| crystal | system | functional | remark | result |
|---|---|---|---|---|
| hydroxylated low-cristobalite SiO$_{2}$(101) with 4.9 non-geminal silanols per nm² | etch step (*NH)3SiF + HF(g) + NH3(g) → (*NH)2SiF2 + *NH2 + NH3(g) (HF breaking the Si-N back bond, with NH3 as the proton's relay; NH in place of three of the site's O neighbours), lateral cell area of 1.63 nm² | RPBE//r²SCAN+rVV10 | r2SCAN+rVV10 missed its lab check on barriers; a higher saddle may lie on the way; the saddle covers only a later part of the step; the saddle covers only part of the step | activation energy from the adsorbed state 1.08 eV; ΔE$_{TS}$ (relative to the separated reactants) 0.17 eV; E$_{TS}$ − E$_{products}$(ads) 0.41 eV; overall barrier including desorption (largest rise from any state to a later one) 1.08 eV |
| Ge(111):H (1 H per top Ge) | etch step (*Ge)GeH(OH)2 + H2O(g) → *GeH + GeH(OH)3(g) (H2O breaking the last Ge-Ge back bond), periodic slab with a lateral area of 1.25 nm² | RPBE//r²SCAN+rVV10 | r2SCAN+rVV10 missed its lab check on barriers | activation energy from the adsorbed state 1.54 eV; ΔE$_{TS}$ vs. isolated reactants 1.39 eV; transition-state energy relative to the adsorbed products 1.22 eV |